DFT results

C adatom overlayer on Mo(111), 1.2 nm² cell
functional: RPBE//rev-vdW-DF2
remark: the surface itself rearranges
average formation energy per adsorbate at a coverage of 5.8 nm⁻², relative to gas-phase CH4 and H2: 1.31 eV
average formation energy per adsorbate at a coverage of 7.5 nm⁻², relative to gas-phase CH4 and H2: 1.28 eV
average formation energy per adsorbate at a coverage of 8.3 nm⁻², relative to gas-phase CH4 and H2: 1.34 eV

adsorbed layer of C atoms on Co/Si-terminated CoSi2(110), 1.21 nm² cell
functional: rev-vdW-DF2
remark: not checked against measurements; the surface itself rearranges; at best metastable in rev-vdW-DF2
average formation energy per adsorbate at a coverage of 9.1 nm⁻², relative to gas-phase CH4 and H2: 2.52 eV

an adlayer of atomic H on Cu(111), 0.9 nm² cell
functional: r2SCAN+rVV10//rev-vdW-DF2
average formation energy per adsorbate with respect to H2 gas, 15.5 adsorbates/nm²: -0.31 eV
average formation energy per adsorbate with respect to H2 gas, 17.7 adsorbates/nm²: -0.27 eV

Me-amd adlayer on Ru(10-11), 0.93 nm² cell, Me-amd: N,N'-dimethylacetamidinate
functional: r2SCAN+rVV10//rev-vdW-DF2
remark: not checked against measurements; a forced packing, past saturation
adsorbate formation energy, averaged over all adsorbates at 4.3/nm², with respect to CH4(g), NH3(g) and H2(g): 3.85 eV

surface-bound HCOO on the (111) facet of platinum, 1.29 nm² cell
functional: RPBE//rev-vdW-DF2
adsorbate formation energy, averaged over all adsorbates at 0.8/nm², with respect to H2O(g), CH4(g) and H2(g): 2.60 eV
adsorbate formation energy, averaged over all adsorbates at 2.3/nm², with respect to H2O(g), CH4(g) and H2(g): 2.64 eV
adsorbate formation energy, averaged over all adsorbates at 3.9/nm², with respect to H2O(g), CH4(g) and H2(g): 2.65 eV
adsorbate formation energy, averaged over all adsorbates at 4.7/nm², with respect to H2O(g), CH4(g) and H2(g): 2.70 eV
adsorbate formation energy, averaged over all adsorbates at 6.2/nm², with respect to H2O(g), CH4(g) and H2(g): 2.76 eV
adsorbate formation energy, averaged over all adsorbates at 7.0/nm², with respect to H2O(g), CH4(g) and H2(g): 2.79 eV

B adatom overlayer on Ni(111), 0.85 nm² cell
functional: r2SCAN+rVV10//rev-vdW-DF2
remark: not checked against measurements; the surface itself rearranges; lies above a mixture of thinner and denser layers in rev-vdW-DF2; may be far too high, as forms that rebuild the surface were set aside
average formation energy per adsorbate at a coverage of 9.4 nm⁻², relative to gas-phase BH3 and H2: -1.19 eV

θ-CuAl2(001) slab with Al termination and a NH2 adsorbate layer, 1.46 nm² cell
functional: rev-vdW-DF2
remark: not checked against measurements
average formation energy per adsorbate at a coverage of 0.7 nm⁻², relative to gas-phase NH3 and H2: -1.25 eV
average formation energy per adsorbate at a coverage of 2.7 nm⁻², relative to gas-phase NH3 and H2: -1.15 eV
average formation energy per adsorbate at a coverage of 5.5 nm⁻², relative to gas-phase NH3 and H2: -1.04 eV

N(CH3)2 on TiN(100) with mixed N/Ti termination, 1.07 nm² cell
functional: optB88-vdW//rev-vdW-DF2
remark: not checked against measurements; a forced packing, past saturation
adsorbate formation energy, averaged over all adsorbates at 6.5/nm², with respect to CH4(g), NH3(g) and H2(g): 1.79 eV

C5H5 adsorbate layer on the tungsten (110) surface, 1.14 nm² cell
functional: optB88-vdW//rev-vdW-DF2
remark: not checked against measurements; a forced packing, past saturation
average formation energy per adsorbate at a coverage of 4.4 nm⁻², relative to gas-phase CH4 and H2: 4.78 eV

H overlayer of adatoms on Al-terminated RuAl(100), 1.07 nm² cell
functional: optB88-vdW//rev-vdW-DF2
remark: not checked against measurements; lies above a mixture of thinner and denser layers in rev-vdW-DF2
average formation energy per adsorbate with respect to H2 gas, 3.7 adsorbates/nm²: -0.18 eV
average formation energy per adsorbate with respect to H2 gas, 7.4 adsorbates/nm²: -0.19 eV
average formation energy per adsorbate with respect to H2 gas, 11.2 adsorbates/nm²: -0.19 eV
average formation energy per adsorbate with respect to H2 gas, 14.9 adsorbates/nm²: -0.20 eV

an adlayer of Cp on Si-terminated tetragonal MoSi2(112), 1.24 nm² cell
functional: RPBE//rev-vdW-DF2
remark: not checked against measurements
average formation energy per adsorbate at a coverage of 0.8 nm⁻², relative to gas-phase CH4 and H2: 6.44 eV
average formation energy per adsorbate at a coverage of 1.6 nm⁻², relative to gas-phase CH4 and H2: 6.48 eV
average formation energy per adsorbate at a coverage of 2.4 nm⁻², relative to gas-phase CH4 and H2: 6.52 eV
average formation energy per adsorbate at a coverage of 3.2 nm⁻², relative to gas-phase CH4 and H2: 6.50 eV
average formation energy per adsorbate at a coverage of 4.0 nm⁻², relative to gas-phase CH4 and H2: 6.70 eV
average formation energy per adsorbate at a coverage of 4.8 nm⁻², relative to gas-phase CH4 and H2: 6.99 eV

an adlayer of OH on Sc/Si-terminated ScSi(010) (axes c < a < b), 1.16 nm² cell
functional: rev-vdW-DF2
remark: not checked against measurements; the surface itself rearranges
average formation energy per adsorbate at a coverage of 6.9 nm⁻², relative to gas-phase H2O and H2: -1.64 eV
average formation energy per adsorbate at a coverage of 8.6 nm⁻², relative to gas-phase H2O and H2: -1.61 eV
average formation energy per adsorbate at a coverage of 10.3 nm⁻², relative to gas-phase H2O and H2: -1.58 eV
average formation energy per adsorbate at a coverage of 12.0 nm⁻², relative to gas-phase H2O and H2: -1.51 eV
average formation energy per adsorbate at a coverage of 13.8 nm⁻², relative to gas-phase H2O and H2: -1.45 eV

CH2CHCH2 adsorbate layer on Si-terminated PtSi(011), indexed with b < a < c, 1.58 nm² cell
functional: rev-vdW-DF2
remark: not checked against measurements; the surface itself rearranges
average formation energy per adsorbate at a coverage of 7.6 nm⁻², relative to gas-phase CH4 and H2: 2.92 eV

adlayer of MeCp on Si-terminated ZrSi2(021) (axes c < a < b), 0.92 nm² cell
functional: rev-vdW-DF2
remark: not checked against measurements
average formation energy per adsorbate at a coverage of 1.1 nm⁻², relative to gas-phase CH4 and H2: 5.39 eV
average formation energy per adsorbate at a coverage of 2.2 nm⁻², relative to gas-phase CH4 and H2: 5.58 eV
average formation energy per adsorbate at a coverage of 3.3 nm⁻², relative to gas-phase CH4 and H2: 5.86 eV
average formation energy per adsorbate at a coverage of 4.4 nm⁻², relative to gas-phase CH4 and H2: 6.10 eV
average formation energy per adsorbate at a coverage of 5.5 nm⁻², relative to gas-phase CH4 and H2: 6.51 eV

layer of surface-bound CH3O on (010)-oriented NiSi with nickel–silicon termination (unit cell with b < a < c), 1.16 nm² cell
functional: rev-vdW-DF2
remark: not checked against measurements; the surface itself rearranges; at best metastable in rev-vdW-DF2; may be far too high, as forms that rebuild the surface were set aside
adsorbate formation energy, averaged over all adsorbates at 11.3/nm², with respect to CH4(g), H2O(g) and H2(g): 0.60 eV
adsorbate formation energy, averaged over all adsorbates at 12.1/nm², with respect to CH4(g), H2O(g) and H2(g): 0.88 eV

CH3C on CoSi(100) with mixed Co/Si termination, 1.17 nm² cell
functional: rev-vdW-DF2
remark: not checked against measurements; the surface itself rearranges
average formation energy per adsorbate at a coverage of 8.5 nm⁻², relative to gas-phase CH4 and H2: 2.39 eV
average formation energy per adsorbate at a coverage of 10.2 nm⁻², relative to gas-phase CH4 and H2: 2.60 eV

an adlayer of OH on Si-terminated C54-TiSi2(111), 1.36 nm² cell
functional: RPBE//rev-vdW-DF2
remark: not checked against measurements
average formation energy per adsorbate at a coverage of 0.7 nm⁻², relative to gas-phase H2O and H2: -0.44 eV

surface-bound HCOO on the (211) facet of iridium, 1.09 nm² cell
functional: rev-vdW-DF2
adsorbate formation energy, averaged over all adsorbates at 8.2/nm², with respect to H2O(g), CH4(g) and H2(g): 1.33 eV
adsorbate formation energy, averaged over all adsorbates at 9.1/nm², with respect to H2O(g), CH4(g) and H2(g): 1.53 eV
adsorbate formation energy, averaged over all adsorbates at 11.0/nm², with respect to H2O(g), CH4(g) and H2(g): 1.88 eV

O overlayer of adatoms on Al-terminated Al3Ti(110), 1.4 nm² cell
functional: rev-vdW-DF2
remark: not checked against measurements; lies above a mixture of thinner and denser layers in rev-vdW-DF2
average formation energy per adsorbate with respect to O2 gas, 2.1 adsorbates/nm²: -4.32 eV
average formation energy per adsorbate with respect to O2 gas, 4.3 adsorbates/nm²: -4.21 eV
average formation energy per adsorbate with respect to O2 gas, 6.4 adsorbates/nm²: -4.19 eV

CH2CHCH2(ads) on δ-Ni2Si(100), Ni termination, axes chosen so that b < a < c, 1.05 nm² cell
functional: optB88-vdW//rev-vdW-DF2
remark: not checked against measurements
average formation energy per adsorbate at a coverage of 6.7 nm⁻², relative to gas-phase CH4 and H2: 2.97 eV

an adlayer of SiCl on Si-terminated NiSi2(111), 1.15 nm² cell
functional: optB88-vdW//rev-vdW-DF2
remark: not checked against measurements; the surface itself rearranges; at best metastable in rev-vdW-DF2
adsorbate formation energy, averaged over all adsorbates at 11.3/nm², with respect to SiH4(g), HCl(g) and H2(g): -0.62 eV

an adlayer of CH2CHCH2 on Si-terminated MnP-type RhSi(011) (axes b < a < c), 1.58 nm² cell
functional: rev-vdW-DF2
remark: not checked against measurements; lies above a mixture of thinner and denser layers in rev-vdW-DF2
average formation energy per adsorbate at a coverage of 6.9 nm⁻², relative to gas-phase CH4 and H2: 2.98 eV

surface-bound SiF on the (111) facet of rhodium, 1.01 nm² cell
functional: RPBE//rev-vdW-DF2
remark: the surface itself rearranges; at best metastable in rev-vdW-DF2
adsorbate formation energy, averaged over all adsorbates at 15.9/nm², with respect to HF(g), SiH4(g) and H2(g): -1.15 eV

cyclopentadienyl adlayer on Si-terminated NbSi2(10-12), 2.05 nm² cell
functional: optB88-vdW//rev-vdW-DF2
remark: not checked against measurements
average formation energy per adsorbate at a coverage of 3.9 nm⁻², relative to gas-phase CH4 and H2: 5.42 eV
average formation energy per adsorbate at a coverage of 4.4 nm⁻², relative to gas-phase CH4 and H2: 5.59 eV
average formation energy per adsorbate at a coverage of 5.9 nm⁻², relative to gas-phase CH4 and H2: 6.00 eV

an adlayer of N(CH3)2 on Si-terminated TaSi2(10-12), 1.53 nm² cell
functional: RPBE//rev-vdW-DF2
remark: not checked against measurements; the surface itself rearranges; a forced packing, past saturation
adsorbate formation energy, averaged over all adsorbates at 6.5/nm², with respect to CH4(g), NH3(g) and H2(g): 3.37 eV

adlayer of atomic N on Al-terminated D023-ZrAl3(110), 1.47 nm² cell
functional: RPBE//rev-vdW-DF2
remark: not checked against measurements
average formation energy per adsorbate with respect to N2 gas, 0.7 adsorbates/nm²: -0.92 eV
average formation energy per adsorbate with respect to N2 gas, 2.0 adsorbates/nm²: -0.82 eV

Al-terminated Al3Ta(110) with an adlayer of C2H5, 1.4 nm² cell
functional: RPBE//rev-vdW-DF2
remark: not checked against measurements
average formation energy per adsorbate at a coverage of 0.7 nm⁻², relative to gas-phase CH4 and H2: 1.50 eV
average formation energy per adsorbate at a coverage of 2.2 nm⁻², relative to gas-phase CH4 and H2: 1.58 eV
average formation energy per adsorbate at a coverage of 2.9 nm⁻², relative to gas-phase CH4 and H2: 1.61 eV
average formation energy per adsorbate at a coverage of 4.3 nm⁻², relative to gas-phase CH4 and H2: 1.66 eV
average formation energy per adsorbate at a coverage of 5.0 nm⁻², relative to gas-phase CH4 and H2: 1.78 eV
average formation energy per adsorbate at a coverage of 5.7 nm⁻², relative to gas-phase CH4 and H2: 1.91 eV

N(CH3)2-covered Al-terminated γ-TiAl(110), 1.37 nm² cell
functional: rev-vdW-DF2
remark: not checked against measurements
adsorbate formation energy, averaged over all adsorbates at 5.1/nm², with respect to CH4(g), NH3(g) and H2(g): 1.26 eV
adsorbate formation energy, averaged over all adsorbates at 5.8/nm², with respect to CH4(g), NH3(g) and H2(g): 1.44 eV

CN adsorbed on Ru/Si-terminated CsCl-type RuSi(110), 0.97 nm² cell
functional: RPBE//rev-vdW-DF2
remark: not checked against measurements
adsorbate formation energy, averaged over all adsorbates at 1.0/nm², with respect to CH4(g), NH3(g) and H2(g): 3.10 eV
adsorbate formation energy, averaged over all adsorbates at 3.1/nm², with respect to CH4(g), NH3(g) and H2(g): 3.18 eV
adsorbate formation energy, averaged over all adsorbates at 4.1/nm², with respect to CH4(g), NH3(g) and H2(g): 3.20 eV

layer of C adatoms on the Si-terminated TiSi(210) surface (b < c < a setting), 0.97 nm² cell
functional: optB88-vdW//rev-vdW-DF2
remark: not checked against measurements
average formation energy per adsorbate at a coverage of 1.0 nm⁻², relative to gas-phase CH4 and H2: 1.96 eV

an adlayer of atomic I on Si-terminated Mo3Si(110), 1.35 nm² cell
functional: r2SCAN+rVV10//rev-vdW-DF2
remark: not checked against measurements; lies above a mixture of thinner and denser layers in rev-vdW-DF2
average formation energy per adsorbate with respect to I2 gas, 2.2 adsorbates/nm²: -1.53 eV
average formation energy per adsorbate with respect to I2 gas, 3.0 adsorbates/nm²: -1.54 eV
average formation energy per adsorbate with respect to I2 gas, 3.7 adsorbates/nm²: -1.57 eV

CN* adlayer on β-Mo2N(001) (Mo/N termination), 1.08 nm² cell
functional: optB88-vdW//rev-vdW-DF2
remark: not checked against measurements; the surface itself rearranges
adsorbate formation energy, averaged over all adsorbates at 10.2/nm², with respect to CH4(g), NH3(g) and H2(g): 2.27 eV
adsorbate formation energy, averaged over all adsorbates at 11.1/nm², with respect to CH4(g), NH3(g) and H2(g): 2.42 eV
adsorbate formation energy, averaged over all adsorbates at 13.0/nm², with respect to CH4(g), NH3(g) and H2(g): 2.67 eV